crystal	symmetry	method	splitting of the top two valence bands [eV]
C6H4BrClO	P21/c	r2SCAN+rVV10	0.00
ordered Cd0.5Zn0.5S	I-42d	r2SCAN	0.00
Cs3ZrOF5	I4mm	r2SCAN	0.11
RbK2Au3As2	R-3m	r2SCAN+rVV10	0.00
C4H7N3O4S	P21/c	r2SCAN+rVV10	0.00
KUSiO5(OH)	P21	r2SCAN	0.00
Y2MgSe4	Fd-3m	r2SCAN+rVV10	0.00
La2InRhO6	P21/c	r2SCAN	0.00
Na2MgSn2Se6	C2/m	r2SCAN+rVV10	0.06
C3H12B5NO10	P-1	r2SCAN+rVV10	0.01
KTaO3	Pm-3m	r2SCAN	0.00
YAg3F6	R-3c	r2SCAN	0.00
TlPaCl6	R-3	r2SCAN+rVV10	0.53
C7H5Cl2NO	Cc	r2SCAN+rVV10	0.04
La2MoO6	I41/acd	r2SCAN	0.00
RbTlI2	R-3m	r2SCAN+rVV10	0.52
C8H7Br2NO	P21/c	r2SCAN+rVV10	0.00
CsLiPtBr6	P312	r2SCAN+rVV10	0.00
LiAg2PO4	I-4	r2SCAN	0.11
Hg2MoO3(SeO3)	Pbcm	r2SCAN	0.00
CaCu2O4	Pmna	r2SCAN	0.00
ordered Ba0.5Ca0.5Te	Pmmn	r2SCAN+rVV10	0.00
Sr6P2NCl3	C2/m	r2SCAN+rVV10	0.09
RaU2O7	I41/amd	r2SCAN	0.00